First-principles data

With HSE06 hybrid DFT, we obtain for the point defect P_i (q = 0) in Al8P5Sb3 in Amm2, #38 (32-atom supercell) (remark: doubtful) a calculated widest gap in the density of states around EF of 0.936 eV.
Calculations on the point defect Co_Rh in BiRhMg2O6 in R3, #146 (site fraction 1/4) with r2SCANh (remark: doubtful) yield a calculated widest gap in the density of states around EF of 1.356 eV.
Calculations on Zn2Hg2S3Se in Cm, #8 with GGA-PBEsol yield a calculated widest gap in the density of states around EF of 0.353 eV and a calculated occupied-unoccupied gap of 0.353 eV.
With HSE06 hybrid DFT, we obtain for the point defect Zn_Ga in Al3GaPAs3 in Pmm2, #25 (site fraction 1/4) a calculated widest gap in the density of states around EF of 1.869 eV and a calculated occupied-unoccupied gap of 0.000 eV.